Q: What does PBEsol ΔSCF on r2SCAN geometries give for a Si atom (bonded to 4 O at 1.60 to 1.62 Å; 5.2 Å into the amorphous SiO2 from the electrode's outer plane) in a stack of amorphous SiO2 between Mo(110) electrodes with 1.8 more O per nm² (remark: atoms' shifts narrowly missed their lab check; one small model of the interface; the stack has a lower, rebuilt form; the shift's zero is unsure by a few tenths of an eV; the frozen core made Si's shifts 12% too large in test molecules)?
A: The silicon 2p binding energy minus its average over the amorphous SiO₂ region 3 to 5.5 Å away from the metal is -0.01 eV, the Si 2p binding energy shift due to initial-state effects, relative to the mean over Si atoms in the amorphous SiO₂ lying 3 to 5.5 Å from the metal is -0.04 eV and the final-state screening component of the Si 2p XPS shift relative to the mean line 3–5.5 Å into the amorphous SiO₂ from the metal is 0.03 eV.

Q: What does rev-vdW-DF2 give for Ag substituting for one Si atom at a depth of 1.5 Å in Si-terminated IrSi(011) (b < a < c setting) (remark: metastable, as the impurity lies lower away from the site)?
A: The h_Ag above the clean-surface top atomic plane is -1.64 Å, the Ag displacement from the ideal lattice site is 0.34 Å, the closest silver–silicon contact distance is 2.63 Å, the closest silver–iridium contact distance is 2.63 Å, the net charge on silver (Bader partitioning) is 0.01 e and the maximum host-atom displacement Δr_max is 0.44 Å.

Task: estimate the r²SCAN result for a defect pair of a H interstitial and a Hf substitutional on Ga in monoclinic Ga₂O₃ (charge 0, at a 6-fold site of Ga, Cs symmetry, local vibrational mode: the highest of 3).
Answer: deuterium isotopic shift Δν in the harmonic approximation (D substituted for the defect H) -420.4 1/cm and harmonic isotopic frequency ratio ω_H/ω_D (D substituted for the H atom of the defect) 1.376

Q: What does r2SCAN-D4//ωB97X-D3(BJ) give for the gas-phase dissociation Rh(thd)(CO)2 → Rh(thd)(CO) + CO (thd: 2,2,6,6-tetramethyl-3,5-heptanedionato) (remark: not checked against measurements)?
A: The energy required to break the bond at T = 0 K is 2.47 eV.

Q: What does r2SCAN+rVV10 give for the reaction CH3* + H* → CH4(g) (recombinative desorption) at two neighbouring top atoms (B-CH3 and Ga-H) on (0001) surface of GaN, hydrogen-terminated away from the reaction site (H adatoms at 0.75 per surface atom, 1.05 nm² cell)?
A: The zero-point correction to the activation barrier (from an intermediate) is -0.08 eV and the ZPE contribution to the reaction energy, taken to the separated products is -0.01 eV.

Task: estimate the r2SCAN+rVV10//PBE0-D3(BJ) result for the gas-phase reaction Rh(C2H4)2Cp → Rh(C2H4)Cp + C2H4 (remark: not checked against measurements).
Answer: reaction enthalpy at 298 K 185.8 kJ/mol

Task: estimate the RPBE ΔSCF on r2SCAN+rVV10 geometries result for a C atom (bonded to 2 H, C and Te; one of 2 alike) of gaseous diethyltellurium (TeEt2) (isolated gas-phase molecule) (remark: its lab check passed, but lacked some of these elements).
Answer: C 1s binding energy (referenced to the vacuum level, calibrated to one measured line) 290.43 eV and C 1s binding energy shift relative to C bonded to 4 H in gas-phase CH₄ -0.41 eV

Task: estimate the one-shot HSE06 on r2SCAN+rVV10 orbitals and geometries result for a freestanding (0001)-oriented α-Al₂O₃ (corundum structure, R3̄c) film 8 cation layers thick (indices for (a, b, c) = (4.8, 4.8, 13.0) Å, 1 NH₃(ads) per 20 Å² on each side) (remark: not checked against measurements).
Answer: surface energy γ (mean of both faces, relative to the crystal and free NH3 at 0 K) 0.87 J m-2, E − E(bulk R3̄c corundum + free NH₃) at 0 K 133.1 meV per cation and ΔE per adsorbed NH₃ with respect to the clean film (negative when adsorption is favored) -1.062 eV

Task: estimate the PBE0-D3(BJ)//ωB97X-D3(BJ) result for the gas-phase ion-pair formation e⁻ + YH(vinyl)2 → YH(vinyl)⁺ + C2H3⁻ + e⁻ (remark: not checked against measurements).
Answer: thermochemical threshold E_th(0 K) 8.57 eV

Q: What does HSE give for substitutional N on the O site in amorphous Ga-Zn-O (Ga:Zn = 1:5) (O site initially coordinated by four Zn (1.85, 1.94, 2.02, 2.44 Å), Fermi level at the CBM, chemical potentials from ½N₂ and ½O₂) (remark: a learned potential made the glass; not checked against measurements, and a related check on crystals missed; one site in one model)?
A: The defect formation energy E^f[X^q] for q = +1 is 5.05 eV.

Task: estimate the r2SCAN+rVV10 result for the reaction Al* + F* + Al(CH3)3(g) → Al(CH3)* + AlF(CH3)2(g) at a top Al atom (originally bonded to 4 F and 2 O) on amorphous AlOF (1.39 nm² supercell with the surface rebuilt) (remark: not checked against measurements; one site of one small amorphous model).
Answer: ligand-uptake reaction energy 0.03 eV

Task: estimate the r2SCAN+rVV10//rev-vdW-DF2 result for the reaction of adsorbed Mo(NH)Br to form adsorbed Mo(HBr)N at the molybdenum/nitrogen-terminated (001) face of beta-phase Mo₂N (remark: this method puts whole depositions too far uphill).
Answer: reaction energy for separately adsorbed reactants and products 2.54 eV

Task: estimate the r2SCAN-D4//PBE0-D3(BJ) result for the gas-phase reaction SiBrI3 → SiI3 + Br (remark: not checked against measurements).
Answer: reaction enthalpy at 298 K 331.6 kJ/mol

Task: estimate the r²SCAN result for 4H-SiC (P63mc) with a substitutional Al concentration of 1.0×10²¹/cm³ (2.08% of C lattice sites) (periodic array of neutral dopants, site beside 4 Si (hexagonal), at the undoped r2SCAN lattice, site symmetry 3m) (remark: not checked against measurements; another form is close in energy, and other methods may prefer it).
Answer: interatomic distance from Al averaged over its first nearest neighbors (1NN) 2.207 Å, smallest interatomic separation between Al and its nearest neighbors (NN) 2.197 Å, largest distance from Al to a nearest neighbor 2.210 Å, displacement of the Al atom from its ideal lattice site 0.02 Å, supercell magnetic moment per dopant atom 1 μ_B and average first-shell distance around the replaced atom in the undoped lattice 1.886 Å

Q: What does PBE0-D3(BJ)//ωB97X-D3(BJ) give for the gas-phase electron-impact dissociative ionization e + SiClI → SiI⁺ + Cl + 2e (remark: not checked against measurements)?
A: The thermochemical threshold E_th(0 K) is 11.59 eV.

Task: estimate the r²SCAN result for a Re substitutional on Al in 2H-AlN (charge state q = 0).
Answer: Re displacement from the ideal lattice site 0.41 Å

Q: What does ωB97M-V/C-PCM//B3LYP-D4 give for the aqueous cleavage of the Si-N bond of Si(NH2)3-N(SiH3)2 (a cluster model of silicon nitride) by water (helped by NH4⁺) (3 added explicit waters, c(etchant) = 1 mol/L, along the associative path) (remark: this method missed its lab check)?
A: The G(reactant complex) − G(separated reactants) at 25 °C is 23.4 kJ/mol, the activation free energy ΔG‡ from the isolated reactants to TS1 at 25 °C (H transfer with formation of the Si-O bond) is 55.0 kJ/mol, the free-energy difference at 25 °C (first intermediate, an adduct, minus separated reactants) is 5.5 kJ/mol, the relative free energy of the second transition structure (H transfer) at 25 °C, with the sum of the isolated reactants set to zero is 12.0 kJ/mol, the relative Gibbs energy of the adduct INT2 (25 °C, separated reactants as zero) is -18.6 kJ/mol and the ΔG(TS3, Si–O formation) vs. separated reactants at 25 °C is 25.5 kJ/mol.

Q: What does r2SCAN+rVV10 give for Cu(111) slab, initially bare, with Br surface coverage of 13.7 atoms per square nanometre (cell area 0.66 nm²) (remark: a rebuilt layer, which a real surface needn't reach)?
A: The mean QTAIM (Bader) atomic charge in the starting surface, surface Cu subsequently bonded to 1 added Br is -0.01 e, the post-modification mean Bader charge of surface Cu bound to 1 added Br is 0.16 e, the initial mean bond distance to back-bonded Cu neighbors, intact bonds, for surface Cu that takes up 1 added Br is 2.513 Å and the mean Cu–Cu back-bond length after modification, intact back bonds of surface Cu bonded to 1 added Br is 2.513 Å.

Q: What does transition-state theory on rev-vdW-DF2//r2SCAN+rVV10 give for the reaction O-[C3H9Si]* + MoOCl4 → O-MoOCl3* + [C3H9Si]Cl at a full inhibitor layer of (dimethylamino)trimethylsilane (bound by SiMe3(NMe2) + H* → SiC3H9* + C2H7N; 2.8 per nm²), less one molecule per cell, on a-SiO₂ (4.1 OH/nm²) (surface cell area 1.45 nm², p = 10 Pa) (remark: not checked against measurements; from a constrained structure, not a true saddle; one patch of a glass that a learned potential made; the slab has a lower form; with estimated vibrations)?
A: The log10(k/s⁻¹) from the adsorbed state at 400 °C is -2.3.

Q: What does rev-vdW-DF2 give for the reaction TaBr* + H* → Ta* + HBr* on N-terminated ε-TaN(10-11) (remark: this method puts whole depositions too far uphill)?
A: The reaction energy for separately adsorbed reactants and products is 3.13 eV.

Task: estimate the r²SCAN result for a free-standing (0001) nanofilm (thickness 1.11 nm) of MoP [P6̄m2] (7 atomic planes, Mo termination on each side, ordered F adsorption on the top surface at 5.5 atoms nm⁻², [112̄0] transport at 300 K, from projections onto atom-centered spheres) (remark: magnetic here, unlike the bulk, perhaps spuriously; functionals differ widely on its moments).
Answer: proportion of the total ballistic conductance G_bal in the fluorine adlayer 0.8 %, proportion of the total ballistic conductance G_bal in atomic plane 1 from the top (a plane of molybdenum) 28.7 %, proportion of the total ballistic conductance G_bal in atomic plane 2 from the top (a plane of phosphorus) 0.9 %, proportion of the total ballistic conductance G_bal in atomic plane 3 from the top (a plane of molybdenum) 21.7 %, proportion of the total ballistic conductance G_bal in atomic plane 4 from the top (a plane of phosphorus) 0.9 % and proportion of the total ballistic conductance G_bal in atomic plane 5 from the top (a plane of molybdenum) 23.5 %

Q: What does PBEsol ΔSCF on HSE06 geometries give for a Si atom (bonded to 3 O at 1.61 to 1.65 Å and 1 Si at 2.49 Å; 1.2 Å from the defect's centre; 5.6 Å into the amorphous SiO2 from the interface) at an O vacancy (charge 0; 5.2 Å into the amorphous SiO2 from the interface) in a stack of (001)Si/SiO₂ structure (model no. 2) (remark: atoms' shifts narrowly missed their lab check; one small model of the interface; the frozen core made Si's shifts 12% too large in test molecules; includes this model's interface dipole)?
A: The ΔBE(Si 2p) vs. the interior mean of defect-free Si is 3.38 eV, the initial-state contribution to the Si 2p core-level shift relative to the mean line position inside the defect-free Si is 1.50 eV and the core-hole relaxation contribution to the Si 2p photoelectron binding-energy shift, with zero at the mean line inside the defect-free silicon is 1.88 eV.

Task: estimate the B2GP-PLYP-D3(BJ)//ωB97X-D3(BJ) result for the gas-phase dissociative ionization e⁻ + WCl(NH2) → WCl⁺ + NH2 + 2 e⁻ (remark: not checked against measurements; a ground state's spin is unsure).
Answer: thermochemical threshold E_th(0 K) 12.10 eV

Q: What does rev-vdW-DF2 give for Ir2Al9 [P21/c]?
A: The E_f is -0.52 eV/atom.